{"formula": "SiO₂/Si₃N₄ interface", "case": "regular Si atom (as a self-trapping site) (charge -2; 1.0 Å into the amorphous Si3N4 from the interface; nearest its centre are Si at 0.0 Å, O at 1.6 Å and O at 1.6 Å) in a stack", "xc": "PBEsol on HSE06 geometries", "remark": "atoms' shifts narrowly missed their lab check; one small model of the interface; a lower structure may be missing", "defect-induced initial-state ΔEB(N 1s) for one atom at a distance of 3.6 Å from the defect center [eV]": -0.85, "defect-induced initial-state ΔEB(N 1s) for one atom at a distance of 3.7 Å from the defect center [eV]": -0.94, "defect-induced initial-state ΔEB(O 1s) for one atom at a distance of 3.7 Å from the defect center [eV]": -0.98}
{"formula": "Al₀.₂₅Ga₀.₇₅N capped with Si₃N₄ on its polar surfaces", "case": "N vacancy (charge +3; 4.0 Å into the amorphous Si3N4 from the interface at the N face (000-1) of Al0.25Ga0.75N; nearest its centre are Si at 1.7 Å, N at 1.7 Å and N at 2.1 Å) in a stack", "xc": "PBEsol on HSE06 geometries", "remark": "atoms' shifts narrowly missed their lab check; one small model of the interface", "defect-induced initial-state N 1s binding-energy shift for one atom 3.1 Å from the defect center (higher-valued of 2 site types at that distance) [eV]": 1.25, "defect-induced initial-state Si 2p binding-energy shift for one atom 3.1 Å from the defect center (lower-valued of 2 site types at that distance) [eV]": 0.81, "defect-induced initial-state Si 2p binding-energy shift for one atom 3.1 Å from the defect center (higher-valued of 2 site types at that distance) [eV]": 1.27, "defect-induced initial-state ΔEB(Si 2p) for one atom at a distance of 3.4 Å from the defect center [eV]": 1.69}
{"formula": "GaN capped with SiO₂ on its polar surfaces", "case": "N vacancy (charge -1; 3.9 Å into the GaN from the interface at the Ga face (0001) of GaN; nearest its centre are Ga at 1.8 Å, Ga at 1.8 Å and Ga at 1.9 Å) in a stack", "xc": "PBEsol on HSE06 geometries", "remark": "atoms' shifts narrowly missed their lab check; one small model of the interface", "defect-induced initial-state N 1s binding-energy shift for one atom 3.4 Å from the defect center (lower-valued of 2 site types at that distance) [eV]": -0.59, "defect-induced initial-state N 1s binding-energy shift for one atom 3.4 Å from the defect center (higher-valued of 2 site types at that distance) [eV]": -0.53}
{"formula": "amorphous Al₂O₃ layer between (001)-oriented TiN electrodes with an additional 5.2 oxygen atoms per square nanometre", "case": "N on O's site (1.9 Å into the amorphous Al2O3 from the electrode's outer plane; nearest its centre are N at 0.0 Å, Ti at 1.8 Å and Al at 1.8 Å) in a stack", "xc": "PBEsol on r2SCAN geometries", "remark": "atoms' shifts narrowly missed their lab check; one small model of the interface; the stack has a lower, rebuilt form", "change in N 1s binding energy on introducing the defect (initial-state model, 2-atom average at 3.0 Å from the defect centre) [eV]": -0.12, "defect-induced initial-state O 1s binding-energy shift for one atom 3.1 Å from the defect center (lower-valued of 2 site types at that distance) [eV]": -0.14, "defect-induced initial-state O 1s binding-energy shift for one atom 3.1 Å from the defect center (higher-valued of 2 site types at that distance) [eV]": -0.05, "defect-induced initial-state ΔEB(N 1s) for one atom at a distance of 3.1 Å from the defect center [eV]": -0.16, "change in O 1s binding energy on introducing the defect (initial-state model, 2-atom average at 3.2 Å from the defect centre) [eV]": -0.03, "change in Ti 2p binding energy on introducing the defect (initial-state model, 2-atom average at 3.4 Å from the defect centre) [eV]": -0.04}
{"formula": "monoclinic ZrO2(010) between TiN(001) electrodes with 5.5 more O per nm²", "case": "C on N's site (in the electrode's outer plane; nearest its centre are C at 0.0 Å, Ti at 2.1 Å and Ti at 2.1 Å) in a stack", "xc": "PBEsol on r2SCAN geometries", "remark": "atoms' shifts narrowly missed their lab check; one small model of the interface", "change in N 1s binding energy on introducing the defect (initial-state model, 2-atom average at 2.9 Å from the defect centre) [eV]": -0.04, "change in N 1s binding energy on introducing the defect (initial-state model, 4-atom average at 3.0 Å from the defect centre) [eV]": -0.02, "defect-induced initial-state ΔEB(O 1s) for one atom at a distance of 3.1 Å from the defect center [eV]": -0.08, "defect-induced initial-state ΔEB(N 1s) for one atom at a distance of 3.1 Å from the defect center [eV]": -0.04, "defect-induced initial-state ΔEB(O 1s) for one atom at a distance of 3.2 Å from the defect center [eV]": -0.08}
{"formula": "TiN(111)/o-Hf₀.₅Zr₀.₅O₂/TiN(111) capacitor with 5.6 excess O atoms/nm²", "case": "O vacancy (1.5 Å outside the electrode's outer plane that the polarization points towards; nearest its centre are N at 0.0 Å, Hf at 2.1 Å and Ti at 2.1 Å) in a stack", "xc": "PBEsol on r2SCAN geometries", "remark": "atoms' shifts narrowly missed their lab check; one small model of the interface; the oxide has a head-to-head domain wall; includes a wider rearrangement of the stack; atoms move off their sites", "defect-induced initial-state ΔEB(N 1s) for one atom at a distance of 0.0 Å from the defect center [eV]": -0.50, "defect-induced initial-state ΔEB(Hf 4f) for one atom at a distance of 2.1 Å from the defect center [eV]": -0.49, "defect-induced initial-state ΔEB(Ti 2p) for one atom at a distance of 2.1 Å from the defect center [eV]": -0.39, "defect-induced initial-state Ti 2p binding-energy shift for one atom 2.2 Å from the defect center (lower-valued of 2 site types at that distance) [eV]": -0.27, "defect-induced initial-state Ti 2p binding-energy shift for one atom 2.2 Å from the defect center (higher-valued of 2 site types at that distance) [eV]": 0.02, "defect-induced initial-state ΔEB(Hf 4f) for one atom at a distance of 2.2 Å from the defect center [eV]": -0.27}
{"formula": "Si₃N₄ layer on the (111) surface of silicon", "case": "interstitial H (charge +1; 3.3 Å into the amorphous Si3N4 from the interface; nearest its centre are H at 0.0 Å, N at 1.0 Å and H at 1.6 Å) in a stack", "xc": "PBEsol on HSE06 geometries", "remark": "atoms' shifts narrowly missed their lab check; one small model of the interface", "defect-induced initial-state N 1s binding-energy shift for one atom 2.8 Å from the defect center (lower-valued of 2 site types at that distance) [eV]": 0.54, "defect-induced initial-state N 1s binding-energy shift for one atom 2.8 Å from the defect center (higher-valued of 2 site types at that distance) [eV]": 0.67, "defect-induced initial-state ΔEB(Si 2p) for one atom at a distance of 2.8 Å from the defect center [eV]": 0.44, "defect-induced initial-state N 1s binding-energy shift for one atom 2.9 Å from the defect center (lower-valued of 2 site types at that distance) [eV]": 0.37, "defect-induced initial-state N 1s binding-energy shift for one atom 2.9 Å from the defect center (higher-valued of 2 site types at that distance) [eV]": 0.60, "defect-induced initial-state ΔEB(Si 2p) for one atom at a distance of 3.0 Å from the defect center [eV]": 0.45}